First-principles data

With LC-ωPBE-D3(BJ)/SMD//B3LYP-D4, we obtain for the aqueous cleavage of the Hf-O bond of Hf(OH)3-OY(OH)2(H2O) (a cluster model of doped or mixed HfO2) by acid hydrolysis with H3O⁺ (3 further explicit waters, etchant at 1 mol/L, hydrolysis) (remark: this method missed its lab check; includes the metal's uptake of water; the metal may hold too few waters; forms with a further bridge, which can be much lower, were left out) a reactant-complex free energy at 25 °C, referenced to the free reactants of -139.6 kJ mol⁻¹ and a Gibbs energy of the transition state relative to the separated reactants (Hf-O breaks and H transfer, 25 °C) of -101.0 kJ/mol.
With LC-ωPBE-D3(BJ)/SMD//B3LYP-D4, we obtain for the wet-etch step in which aqueous OH⁻ breaks the Si-O bond of the SiO2 cluster model Si(OH)3-OSi(OH)3 (explicit solvation by 4 further H2O, 1 mol dm⁻³ etchant, by an associative mechanism) (remark: this method missed its lab check) a reactant-complex free energy at 25 °C, referenced to the free reactants of -32.4 kJ mol⁻¹, a Gibbs free energy of the first transition state (Si-O bond formation and 2 H transfers) relative to the separated reactants at 25 °C of 32.5 kJ mol⁻¹, a ΔG(INT) vs. separated reactants (adduct, 25 °C) of 7.2 kJ mol⁻¹, a relative free energy of TS2 at 25 °C (Si-O cleavage, separated reactants taken as zero) of 27.2 kJ mol⁻¹ and a relative free energy of the product complex (PC) at 25 °C, with the sum of the isolated reactants set to zero of -10.2 kJ mol⁻¹.
With ωB97M-V/SMD//B3LYP-D4, we obtain for Si–Si backbond cleavage by aqueous HF2⁻ at SiF-Si in the H-terminated Si9 dimer cluster model of Si(100) (explicit solvation by 3 further H2O, 1 mol dm⁻³ etchant, by an associative mechanism) (remark: this method missed its lab check) a reactant-complex free energy at 25 °C, referenced to the free reactants of 27.3 kJ mol⁻¹, a ΔG‡(TS1) vs. separated reactants (Si–F formation, 25 °C) of 44.1 kJ mol⁻¹, a ΔG of the first intermediate (adduct) vs. separated reactants at 25 °C of 27.9 kJ mol⁻¹, a ΔG of the second intermediate vs. separated reactants (bond broken, new group bound to the center, 25 °C) of 59.8 kJ mol⁻¹, a relative free energy ΔG of the bond-cleaved intermediate Int3 bearing a new group on the centre at 25 °C (separated reactants taken as zero) of 44.5 kJ mol⁻¹ and a relative free energy of the product complex (PC) at 25 °C, with the sum of the isolated reactants set to zero of -105.7 kJ mol⁻¹.
With LC-ωPBE-D3(BJ)/SMD//B3LYP-D4, we obtain for the Si–N bond-breaking reaction between H2F3⁻ and a cluster mimicking silicon nitride (Si(NHSiH3)2F-NHSiH3) under aqueous conditions (explicit solvation by 3 further H2O, 1 mol dm⁻³ etchant, by an associative mechanism) (remark: this method missed its lab check) a reactant-complex free energy at 25 °C, referenced to the free reactants of 31.0 kJ mol⁻¹, a Gibbs free energy difference ΔG at 25 °C of transition state 1 (Si-F formation accompanied by H transfer) with respect to the sum of the isolated reactants of 51.3 kJ mol⁻¹, a ΔG of the first intermediate (adduct) vs. separated reactants at 25 °C of 21.3 kJ mol⁻¹, a ΔG(TS2, 4 H transfers) vs. separated reactants at 25 °C of 26.0 kJ mol⁻¹, a free energy of intermediate 2 (an adduct) with respect to the isolated reactants at 25 °C of 1.7 kJ mol⁻¹ and a G_rel of the 3rd intermediate (adduct, T = 25 °C, zero at isolated reactants) of -2.4 kJ mol⁻¹.
With PBE0-D3(BJ)/SMD//B3LYP-D4, we obtain for the aqueous cleavage of the Si-F bond of Si(OSiH3)3-F (a cluster model of fluorinated SiO2) by water (helped by NH4⁺) (explicit solvation by 3 further H2O, 1 mol dm⁻³ etchant, by an associative mechanism) (remark: this method missed its lab check) a reactant-complex free energy at 25 °C, referenced to the free reactants of 35.6 kJ mol⁻¹, a ΔG‡(TS1) vs. separated reactants (Si–O formation, 25 °C) of 60.0 kJ mol⁻¹, a ΔG of the first intermediate (adduct) vs. separated reactants at 25 °C of 47.6 kJ mol⁻¹, a free energy of intermediate 2 (an adduct) with respect to the isolated reactants at 25 °C of 65.7 kJ mol⁻¹, a Gibbs free energy of TS3 (Si-F bond cleavage) relative to the separated reactants at 25 °C of 83.7 kJ mol⁻¹ and a relative free energy of the product complex (PC) at 25 °C, with the sum of the isolated reactants set to zero of 35.9 kJ mol⁻¹.
With ωB97M-V/C-PCM//B3LYP-D4, we obtain for the Ge-Ge bond-breaking attack of HF2⁻(aq) on the GeH2F-GeH3 cluster model of germanium (explicit solvation by 3 further H2O, 1 mol dm⁻³ etchant, by an associative mechanism) (remark: this method missed its lab check) a reactant-complex free energy at 25 °C, referenced to the free reactants of 26.4 kJ mol⁻¹, a ΔG of the first intermediate (adduct) vs. separated reactants at 25 °C of 20.2 kJ mol⁻¹, a Gibbs energy of the second transition state relative to the separated reactants (Ge-F forms, Ge-Ge breaks and H transfer, 25 °C) of 126.8 kJ/mol, a ΔG of the second intermediate vs. separated reactants (bond broken, new group bound to the center, 25 °C) of 117.7 kJ mol⁻¹, a TS3 free energy referenced to the free reactants (H transfer, 25 °C) of 120.7 kJ mol⁻¹ and a relative free energy of the product complex (PC) at 25 °C, with the sum of the isolated reactants set to zero of -0.9 kJ mol⁻¹.
With r2SCAN-D4/SMD//B3LYP-D4, we obtain for the wet-etch step in which aqueous OH⁻ breaks the Ti-O bond of the TiO2 cluster model TiF3-OTi(OH)3 (with 3 extra water molecules treated explicitly, 1 mol L⁻¹ etchant, via hydrolysis) (remark: this method missed its lab check; includes the metal's uptake of water; the metal may hold too few waters; forms with a further bridge, which can be much lower, were left out) a reactant-complex free energy at 25 °C, referenced to the free reactants of -86.5 kJ mol⁻¹, a relative Gibbs free energy of the Ti–O cleavage TS at 25 °C (separated reactants = 0) of -43.1 kJ mol⁻¹ and a relative free energy of the product complex (PC) at 25 °C, with the sum of the isolated reactants set to zero of -70.4 kJ mol⁻¹.
With ωB97M-V/SMD//B3LYP-D4, we obtain for the attack of OH⁻ on Si(OH)F2-CH2SiH3 (a cluster representing SiC or SiCO) with Si–C cleavage in water (explicit solvation by 3 further H2O, 1 mol dm⁻³ etchant, by an associative mechanism) (remark: this method missed its lab check) a reactant-complex free energy at 25 °C, referenced to the free reactants of -29.6 kJ mol⁻¹, a Gibbs free energy of the first transition state (Si-O bond formation and 2 H transfers) relative to the separated reactants at 25 °C of 29.7 kJ mol⁻¹, a ΔG(INT) vs. separated reactants (adduct, 25 °C) of -38.2 kJ mol⁻¹, a ΔG of TS2 vs. separated reactants (Si–C cleavage + H transfer, 25 °C) of 89.4 kJ mol⁻¹ and a relative free energy of the product complex (PC) at 25 °C, with the sum of the isolated reactants set to zero of -112.9 kJ mol⁻¹.